DFT results

[HSE] cubic TiSnO3: computed minimum direct energy gap = 2.07 eV
[r²SCAN] BaThAt6 (space group R-3, no. 148): computed minimum direct energy gap = 3.12 eV